First-principles data

A suspended 0.47 nm diameter [010]-oriented nanowire of orthorhombic IrSi in Pnma (4 atoms/cell, cell formula Ir2Si2) was studied in RPBE on rescaled r²SCAN geometries, where its electronic density of states at the Fermi energy, N(EF) equals 0.479 states/(eV atom).

Within r²SCAN+rVV10 with HSE06 band edges, K_Mo in molybdenite (MoS2) in P63/mmc (remark: a further charge may be stable) is found to have a highest thermodynamically stable charge state of 0.00 e.